First-principles data

## Ca4PdGe3 (space group Pmm2)
DFT-r2SCAN results
wavelength at the reflectance minimum: 410 nm
reflectivity at the dip wavelength: 38 %

## TiNbPd (space group P4/nmm)
DFT-r2SCAN results
wavelength at the reflectance minimum: 440 nm
reflectivity at the dip wavelength: 53 %

## TaRuIrGa (space group I-4m2)
DFT-r2SCAN results
wavelength at the reflectance minimum: 740 nm
reflectivity at the dip wavelength: 46 %

## Ti3Pd12Al (space group P4/mmm)
DFT-r2SCAN results
wavelength at the reflectance minimum: 480 nm
reflectivity at the dip wavelength: 58 %

## BaMgAuSn2 (space group I-4m2)
DFT-r2SCAN results
wavelength at the reflectance minimum: 660 nm
reflectivity at the dip wavelength: 44 %

## La6Ge2PTe3 (space group C2/m)
r2SCAN+rVV10 results
wavelength at the reflectance minimum: 630 nm
reflectivity at the dip wavelength: 28 %

## TiVC (space group P3m1)
DFT-r2SCAN results
wavelength at the reflectance minimum: 460 nm
reflectivity at the dip wavelength: 46 %

## SrIr3B2 (space group P6/mmm)
DFT-r2SCAN results
wavelength at the reflectance minimum: 720 nm
reflectivity at the dip wavelength: 40 %

## SrRhPdBi2 (space group P21/m)
r2SCAN+rVV10 results
wavelength at the reflectance minimum: 420 nm
reflectivity at the dip wavelength: 31 %

## CaRhSb2 (space group P4/nmm)
DFT-r2SCAN results
wavelength at the reflectance minimum: 420 nm
reflectivity at the dip wavelength: 38 %

## MgRh2Ga (space group Fm-3m)
DFT-r2SCAN results
wavelength at the reflectance minimum: 440 nm
reflectivity at the dip wavelength: 42 %

## LaYRu (space group P-62m)
DFT-r2SCAN results
wavelength at the reflectance minimum: 520 nm
reflectivity at the dip wavelength: 57 %